Within RPBE at r2SCAN's lattice, P at the Al position (PAl) in alpha-aluminum(III) oxide (charge -4, C1 symmetry) is found to have a shortest P–O bond length at the defect of 1.837 Å.